Calculated properties

formula  system  method  remark  result
the gas-phase ion-pair formation e⁻ + Ni(dmamp)2 → Ni(dmamp)⁻ + dmamp⁺ (rearranged) + e⁻  dmamp: 1-dimethylamino-2-methyl-2-propoxo  ωB97M-V//ωB97X-D3(BJ)  not checked against measurements; a ground state's spin is unsure  0 K thermochemical threshold energy 8.94 eV
hydroxylated monoclinic ZrO2(-111), with 4.5 bridging OH per nm²  reaction C4H12NOSi* + H2 → C4H13NOSi + H* at a full inhibitor layer of bis(dimethylamino)dimethylsilane (bound by SiMe2(NMe2)2 + H* → SiC4H12N* + C2H7N; 2.3 per nm²), 1.33 nm² cell, gas at 10 Pa  transition-state theory on ωB97M-V//r2SCAN+rVV10  r2SCAN+rVV10 missed its lab check on layers' densities and losses; a higher saddle may lie on the way; with estimated vibrations  activation energy of the reaction from the adsorbed state, from the local Arrhenius slope at 250 °C 1.92 eV; log10 of the rate constant from the adsorbed state in s⁻¹ at 250 °C -7.0; log10 of the rate constant of the reverse reaction in s⁻¹ at 250 °C 11.8; lg of the reactive collision probability at the surface at 250 °C -23.3